compound  space group  theory  E_f [eV per atom]
orthorhombic Ta2W2Mo  Fmm2  GGA-PBEsol  -0.05